Compound; Symmetry; Method; Minimum Mg–S interatomic distance [angstrom]; Minimum Sr–S interatomic distance [angstrom]
trigonal Sr2MgS3; P-3m1, no. 164; r²SCAN; 2.73; 2.97